{"compound": "reaction Ir(C2H4)(Cp)* → Ir(C2H4)* + (Cp)* on Ir(100)", "method": "optB88-vdW//rev-vdW-DF2", "remark": "the same calculation in rev-vdW-DF2 missed its lab check; an adsorbate's ring lies on the surface, and has nearly left its metal", "E_TS − E_IS, with the adsorbed reactant as initial state [eV]": 0.62}